We ran r2SCAN meta-GGA on an O atom (bonded to 1 Ga and 3 Zn; 3.14 Å from the defect) at an O vacancy holding two H (charge +2; as one H on metal and a hydroxyl; the missing O was bonded to 4 Zn; nearest metals Zn at 1.9 Å, Zn at 1.9 Å, Zn at 2.3 Å, Zn at 2.9 Å and Zn at 3.1 Å) in amorphous Ga-Zn oxide (Ga:Zn = 1:5) (remark: such values missed their lab check; a learned potential made the glass) and found that its quadrupole coupling C_Q of ¹⁷O is -3.46 MHz and its field-gradient asymmetry η is 0.80.
When an O atom (bonded to 2 Ga and 2 Zn; 3.17 Å from the defect) at an O vacancy (charge +2; the missing O was bonded to 2 In and 1 Ga; nearest metals Ga at 2.3 Å, In at 2.5 Å, Zn at 2.6 Å, In at 2.9 Å and Zn at 3.2 Å) in amorphous phase of InGaZnO₄ (3 K/ps quench) is calculated with r2SCAN meta-GGA (remark: such values missed their lab check; a learned potential made the glass; includes a lasting rearrangement of the glass), the quadrupole coupling C_Q of ¹⁷O is 3.08 MHz and the field-gradient asymmetry η is 0.83.
We ran LAK on r²SCAN geometries on an O atom (bonded to 1 In and 2 Ga; 3.74 Å from the defect) at interstitial H (charge -1; as a hydroxyl; nearest metals Ga at 2.4 Å, Ga at 2.7 Å, In at 2.7 Å, Ga at 2.8 Å and In at 3.2 Å) in amorphous InGaO_x (In/Ga = 1/5) (remark: such values missed their lab check; a learned potential made the glass; it may ionize in a larger cell; metals trap two of the electrons, and in HSE06 such forms are almost never as stable as charge +1) and found that its quadrupole coupling C_Q of ¹⁷O is 5.51 MHz.
We ran LAK on r²SCAN geometries on an O atom (bonded to 1 In and 3 Zn; 2.51 Å from the defect) at an O vacancy with one H 4.1 Å away (charge -1; as H on metal; the missing O was bonded to 1 In and 3 Zn; the metals nearest to the vacant site are In at 1.4 Å, Zn at 1.8 Å, Zn at 2.1 Å, Zn at 2.7 Å and Zn at 3.3 Å) in amorphous InZnO_x (In/Zn = 1/3) (remark: such values missed their lab check; a learned potential made the glass; it may ionize in a larger cell; metals trap two of the electrons, and in HSE06 such forms are almost never as stable as charge +1) and found that its quadrupole coupling C_Q of ¹⁷O is -1.21 MHz.
When an O atom (bonded to 3 In and 1 Zn; 3.45 Å from the defect) at an O vacancy holding one H (charge +1; as H on metal; the missing O was bonded to 2 In and 1 Ga; nearest metals In at 1.8 Å, In at 2.2 Å, Ga at 2.8 Å, In at 3.2 Å and In at 3.6 Å) in amorphous In-Ga-Zn-O (In:Ga:Zn = 10:1:1) is calculated with LAK on r²SCAN geometries (remark: such values missed their lab check; a learned potential made the glass), the quadrupole coupling C_Q of ¹⁷O is -4.37 MHz.
When an O atom (bonded to 1 In, 1 Ga and 1 Zn at 1.84 to 2.01 Å) in amorphous In-Ga-Zn oxide (In:Ga:Zn = 1:1:4) (defect-free, quenched sample 6) is calculated with LAK on r²SCAN geometries (remark: such values missed their lab check; a learned potential made the glass; the sign means little, as η is near 1), the quadrupole coupling C_Q of ¹⁷O is -4.65 MHz.
We ran HSE06 on r²SCAN geometries on an O atom (bonded to 3 Ga and 1 Zn; 3.18 Å from the defect) at interstitial H (charge -1; as a hydroxyl; nearest metals Ga at 2.4 Å, Ga at 2.5 Å, Ga at 2.6 Å, Ga at 2.8 Å and Zn at 3.0 Å) in amorphous GaZnO_x (Ga/Zn = 2/1) (remark: such values missed their lab check; a learned potential made the glass; metals trap two of the electrons; includes a lasting rearrangement of the glass) and found that its quadrupole coupling C_Q of ¹⁷O is 2.70 MHz.
When an O atom (bonded to 2 Ga and 1 Zn at 1.86 to 1.90 Å) in amorphous In-Ga-Zn oxide (In:Ga:Zn = 3:2:1) (defect-free, quenched sample 8) is calculated with LAK on r²SCAN geometries (remark: such values missed their lab check; a learned potential made the glass), the quadrupole coupling C_Q of ¹⁷O is 6.00 MHz.
When an O atom (bonded to 2 In and 2 Ga at 1.93 to 2.25 Å) in amorphous InGaO_x (In/Ga = 1/2) (defect-free, quenched sample 4) is calculated with r²SCAN with semicore states (remark: such values missed their lab check; a learned potential made the glass), the quadrupole coupling C_Q of ¹⁷O is -3.50 MHz.
We ran r²SCAN with semicore states on an O atom (bonded to 1 In and 2 Ga at 1.84 to 2.17 Å) in amorphous In-Ga-Zn-O (In:Ga:Zn = 1:4:1) (defect-free, quenched sample 5) (remark: such values missed their lab check; a learned potential made the glass) and found that its quadrupole coupling C_Q of ¹⁷O is 6.23 MHz.
When an O atom (bonded to 1 Ga and 2 Zn; 2.69 Å from the defect) at an O vacancy holding one H (charge -1; as H on metal; the missing O was bonded to 2 Ga and 1 Zn; nearest metals Ga at 1.5 Å, Ga at 1.7 Å, Zn at 2.1 Å, Zn at 3.2 Å and Zn at 3.4 Å) in amorphous In-Ga-Zn-O (In:Ga:Zn = 1:1:2) is calculated with LAK on r²SCAN geometries (remark: such values missed their lab check; a learned potential made the glass; metals trap two of the electrons, and in HSE06 such forms are almost never as stable as charge +1), the quadrupole coupling C_Q of ¹⁷O is 3.38 MHz.
When an O atom (bonded to 3 In and 1 Zn; 3.96 Å from the defect) at an O vacancy (charge +2; the missing O was bonded to 3 In and 1 Ga; nearest metals In at 2.4 Å, In at 2.4 Å, In at 2.5 Å, Ga at 2.6 Å and Ga at 2.6 Å) in amorphous In-Ga-Zn-O (In:Ga:Zn = 2:3:1) is calculated with LAK on r²SCAN geometries (remark: such values missed their lab check; a learned potential made the glass; includes a lasting rearrangement of the glass), the quadrupole coupling C_Q of ¹⁷O is -1.37 MHz.